First-principles data

compound  space group  system  theory  remark  result
InAl$_{3}$P$_{4}$  No. 215  aluminum-site rhenium, alloy with ordered site occupancies  r2SCAN  the spin is unsure  number of singly occupied orbitals in the +2 charge state 2; number of singly occupied orbitals in the +1 charge state 1; number of singly occupied orbitals in the 0 charge state 0.0; number of singly occupied orbitals in the -1 charge state 1; Re local moment for q = +2 (PAW sphere) 1.33 μB; Re local moment for q = +1 (PAW sphere) 0.66 μB
cristobalite-like GeSe$_{2}$  No. 122  selenium-site boron  r2SCAN+rVV10  -  number of singly occupied orbitals in the -1 charge state 0.0; number of singly occupied orbitals in the -2 charge state 1; number of singly occupied orbitals in the -3 charge state 0.0; B local moment for q = -2 (PAW sphere) 0.01 μB
Mg$_{3}$CdTe$_{4}$  No. 215  cadmium-site boron, alloy with ordered site occupancies  r2SCAN+rVV10  -  number of singly occupied orbitals in the +1 charge state 0.0; number of singly occupied orbitals in the 0 charge state 1; number of singly occupied orbitals in the -1 charge state 0.0
Al$_{4}$Sb$_{3}$As  No. 215  tantalum in an interstitial position, alloy with ordered site occupancies  r2SCAN+rVV10  the spin is unsure; a lower state may be missing  number of singly occupied orbitals in the +2 charge state 3; number of singly occupied orbitals in the +1 charge state 2; number of singly occupied orbitals in the 0 charge state 1; Ta local moment for q = +2 (PAW sphere) 1.53 μB; Ta local moment for q = +1 (PAW sphere) 1.02 μB; Ta local moment for q = 0 (PAW sphere) 0.57 μB